Calculated properties

Formula	Space group	System	Theory	Remark	Result
VPd₅Au₂ (100)	#139	d_slab = 7.9 Å	DFT (PBEsol)	-	work function φ 5.08 eV
MoNi₅	#216	Re_Mo defect, site fraction 1/4	vdW-DF3-opt1	-	substitutional energy 0.82 eV
MgNi₄Ga₃	#166	Si_Ga defect (8-fold site), site fraction 1/12	HSE06 hybrid DFT	-	density of states N(E) averaged over approximately EF ± 0.4 eV 0.293 states/eV per atom
T′-type La326	-	S_O defect (4-fold site), site fraction 1/18	r2SCAN meta-GGA	-	lattice parameter a 4.031 Å; c 19.49 Å; mean distance between the dopant and its 4 nearest neighbours 2.620 Å; atomic volume change ΔΩ/Ω0 4.797 %
NiPd₇B₄	#8	-	r2SCAN meta-GGA	doubtful: the cell and its end members may not have kept one structure	E_mix (ref. Pd₂B and Ni₂B, both Pnnm) 38.73 meV per atom
BeHg₄Se₃TeS	#5	-	HSE06 hybrid DFT	-	theoretical energy band gap 0.47 eV
BeP2	C2/c	Cl substituting for Be (site 2 of 2), 1 in 8	vdW-DF3-opt1	doubtful: it includes the strain energy of another functional's geometry	substitutional energy 2.73 eV
Sc₄Ir₂Si	#166	-	v2-sregTM	-	density of states N(E) averaged over approximately EF ± 0.2 eV 0.483 states/eV per atom
BSi₂P (110)	#122	d_slab = 5.3 Å	r²SCAN+D4	-	work function φ 4.82 eV
Ti₂PtSe₆	#162	-	vdW-DF2	-	theoretical energy band gap 0.17 eV
Cd₅HgO₆	#12	-	r²SCAN+SOC	doubtful: the average over energy may be far from the value at the Fermi level itself, and can even change the other way	density of states N(E) averaged over approximately EF ± 0.4 eV 0.250 states/eV per atom
NiAl2	-	(100) film, about 8 Å thick ({100} on the underlying tetragonal axes), with In for the outermost Al	HSE06 hybrid DFT	doubtful	density of states N(E) averaged over approximately EF ± 0.2 eV 0.214 states/eV per atom
KSrSb	#194	Cs_K defect, site fraction 1/16	DD-r²SCANH	doubtful: the step to a band edge, which was taken from another method's bands, may not hold here	theoretical largest spacing between adjacent energy levels near the Fermi level 1.508 eV; theoretical gap between the highest occupied and lowest unoccupied levels 1.508 eV
Bi₃Se₄	#166	I_Se defect (6-fold site), site fraction 1/16	r²SCAN+rVV10	-	substitutional energy 0.90 eV
Ta₅Mo₂	-	(001)-oriented film, ≈14-Å-thick layer, film plane {310} in the underlying cubic frame, outermost Ta exchanged for V	HSE06 hybrid DFT	-	theoretical energy band gap 0.00 eV
RhZn₇	#225	Ir_Rh defect, site fraction 1/4	OFR2	-	density of states N(E) averaged over approximately EF ± 0.4 eV 0.345 states/eV per atom
K₂HOBr (100)	#11	d_slab = 12.6 Å	HISS+SOC	-	theoretical energy band gap 5.40 eV
Ca₃Ag₃As₂Sb	#157	Ag_As[0] defect, 27-site supercell, all Δμ = 0 relative to the elemental phases	r²SCAN+D4	doubtful: it includes the strain energy of another functional's geometry	formation energy 3.14 eV
AuSn5Sb4	I4/mmm	(100) surface, 8.5 Å film	HISS	doubtful: it includes the strain energy of another functional's geometry	surface energy σ 0.32 J m-2
CoNi₃Ge₄	#6	V_Ni[0] defect (site 1 of 3), 32-site supercell, all Δμ = 0 relative to the elemental phases	DFT (PBEsol)	-	formation energy 1.28 eV
SnPtS₃Se	#8	2D sheet, 3-layer-thick film	r2SCAN meta-GGA	doubtful	valence band maximum below the vacuum level 6.49 eV
CaCu₂Al₂ (100)	#139	d_slab = 4.1 Å	HSE06 hybrid DFT	doubtful	density of states N(E) averaged over approximately EF ± 0.2 eV 0.460 states/eV per atom
Mg2HfO4	I41/amd	neutral Mg-on-Hf antisite, 28-atom cell	DFT-LDA	-	theoretical largest spacing between adjacent energy levels near the Fermi level 4.308 eV; theoretical gap between the highest occupied and lowest unoccupied levels 0.000 eV
Au₂In	#139	Ni_Au defect, site fraction 1/18	HSE06 hybrid DFT	-	density of states N(E) averaged over approximately EF ± 0.4 eV 0.299 states/eV per atom